{"compound": "substitutional Co at the Ru site of the Σ5 (210)[001] symmetric tilt grain boundary in CsCl-type RuAl", "system": "solute on the most highly compressed Ru site, 1.19 nm² of boundary per solute atom", "method": "r²SCAN", "remark": "not checked against measurements", "energy of the segregated solute minus that of the solute on a substitutional site in bulk RuAl [eV]": -0.03}